Within r²SCAN, PoGa$_2$Se$_4$ (space group I4/m, No. 87) is found to have an a-axis length of 7.763 Å, a c lattice constant of 6.430 Å, a density of 5.694 g/cm³ and a mean nearest-neighbour distance of 2.500 Å.

V7Rh (space group Im-3m) was studied in r²SCAN, where its resistivity ρ at 300 K equals 37.9 micro-ohm cm.

Within vdW-DF2, IrRu (space group Pm$\bar{3}$m, No. 221) (remark: doubtful) is found to have a volume of 16.1 Å³/atom.

Within LDA, NaInSnO$_4$ (space group I$\bar{4}$, No. 82) (remark: doubtful: it includes the strain energy of another functional's geometry) is found to have a heat of formation of -1.66 eV/atom.

Within HSE, HfAgGa (space group P-6m2) is found to have a Debye temperature Θ$_D$ from the average sound velocity of 314.7 K.

Within MACE-MPA-0 (machine-learned potential), CsAcTeSe (space group R3m, No. 160) is found to have a volume of 43.7 Å³/atom.

ScCo2BSi (space group Fmm2) was studied in BLYP, where its volume equals 12.3 Å³/atom.

SnGeSiO6 (space group P312) (-4.5% biaxial strain in the (0001) plane) was studied in r²SCAN+D3(BJ)-ATM (remark: without LO-TO splitting), where its maximum zone-center phonon frequency (no LO-TO splitting) equals 852 cm-1.